{"compound": "FeVAs2", "space_group": "P-3m1", "method": "DFT (LDA)", "net magnetization [Bohr magnetons per atom]": 0.3}
{"compound": "Hf3TiO8", "space_group": "C222, #21", "system": "biaxially strained by -1% in the (001) plane", "method": "DFT-PBE", "lattice parameter a [Å]": 5.531, "lattice constant b [Å]": 10.29, "cell parameter along the c axis [Å]": 5.659, "calculated density [g/cm³]": 7.333, "average nearest-neighbor distance [Å]": 2.015, "shortest Ti–neighbor distance in the first coordination shell [Å]": 1.972}
{"compound": "Na2VF6", "space_group": "P-31m, #162", "method": "PET-OMat-S (machine-learned potential)", "bulk modulus B0 [GPa]": 42}
{"compound": "Ga2AlPAs2", "space_group": "I-4m2, #119", "system": "biaxially strained by +1% in the (001) plane", "method": "PET-MAD-S 1.6 (machine-learned potential)", "strain energy [meV/atom]": 1.502, "average in-plane stress (tensile positive) [GPa]": 1.086}